DFT-r2SCAN run on C in Fd3̄m, nitrogen–nitrogen complex (N(C)–N(C)), D3d-symmetric defect, q = +1 finished: mean distance from N to 3 C neighbours (for the other of the defect's two N) = 1.480 Å, mean distance from N to 3 C neighbours (for one of the defect's two N) = 1.480 Å, net spin moment = 1 μB